Task: estimate the r2SCAN-D4//ωB97X-D3(BJ) result for the gas-phase ion-pair formation e⁻ + ScCp2(SH) → ScCp2⁺ + SH⁻ + e⁻ (remark: not checked against measurements).
Answer: thermochemical threshold E_th(0 K) 6.80 eV

Q: What does DD-PBE0 on HSE06 geometries give for the magnesium-aluminum pair (Mg(Ga)–Al(Ga)) in wurtzite gallium mononitride (charge 0, spin 1/2, about C1 symmetry, nucleus: Al with 4 N at 1.85 to 1.91 Å, part of the defect, 3.8 Å from the atom with the most spin) (remark: may not be the lowest state of this charge; not fully relaxed; the cell is far too small for this state)?
A: The ²⁷Al C_Q is -3.77 MHz and the Voronoi spin population of the atom is 0.000 electrons.

Task: estimate the DD-PBE0 on HSE06 geometries result for technetium replacing magnesium (Tc(Mg)) in magnesium monoxide (Fm-3m, #225) (charge +1, spin 1, about D4h symmetry, nucleus: Mg with 6 O at 2.07 to 2.14 Å, 3.02 Å from the atom with the most spin, mean of 8 alike) (remark: the isotropic part lacks core polarization).
Answer: A_iso(²⁵Mg) -0.43 MHz and ²⁵Mg axial hyperfine parameter b (A∥ = a + 2b) -0.16 MHz

Task: estimate the LAK on r2SCAN geometries result for an O atom (bonded to 1 In and 2 Ga; 3.92 Å from the defect) (the higher in coupling of 2 such) at interstitial H (charge +1; as a hydroxyl; nearest metals Ga at 2.4 Å, Ga at 2.5 Å, Ga at 2.5 Å, Zn at 2.6 Å and In at 3.1 Å) in amorphous oxide with a metal composition of In:Ga:Zn = 1:3:2 (remark: such values missed their lab check; a learned potential made the glass).
Answer: ¹⁷O QCC (C_Q) 5.73 MHz

Q: What does r²SCAN give for Mo at the Σ9 symmetric tilt GB in fcc Rh with boundary plane (114) and tilt axis [1-10] (sitting substitutionally on Rh positions, solute excess counted as 3.26 solute atoms per nm²)?
A: The shortest molybdenum-rhodium distance is 2.53 Å, the min. Mo-Mo interatomic distance, d_min is 2.69 Å, the net atomic charge of the Mo solute from Bader analysis is 0.92 e and the grain boundary expansion relative to the clean boundary, measured along the boundary normal is 0.04 Å.

Q: What does HSE06 give for N substituting for O near the interface of Al2O3 on GaN(0001) (2.7 Å inside the a-Al2O3 layer, measured from interface 1 with the Ga-face (0001) of GaN, site bonded to 3 Al atoms) (remark: one site in one model; this method missed its lab check)?
A: The isotropic 14N hyperfine parameter at the most spin-polarized atom in charge state 0 is 23.4 MHz.

Task: estimate the r2SCAN + T-matrix and Boltzmann transport result for B on P's site in zinc-blende AlP (F-43m) (neutral, 2 unpaired electrons, 1e20 defects/cm³) (remark: this method missed its lab check; leaves out scattering by the defect's spin or reorientation; rough, as its electronic state depends on the k-points).
Answer: lattice thermal conductivity at 300 K with a boundary scattering length of 20 nm 11.2 W/(m·K), lattice thermal conductivity at 300 K with a boundary scattering length of 100 nm 21.7 W/(m·K) and lattice thermal conductivity at 300 K with a boundary scattering length of 1000 nm 33.2 W/(m·K)

Q: What does r²SCAN give for elemental ruthenium (Fm-3m, #225) (fully relaxed (110)[1-10] shear deformation)?
A: The true (Cauchy) shear stress when sheared by 1.4% is 1.78 GPa, the true (Cauchy) shear stress when sheared by 3.5% is 4.41 GPa, the true (Cauchy) shear stress when sheared by 7% is 9.27 GPa and the true (Cauchy) shear stress when sheared by 10.5% is 14.5 GPa.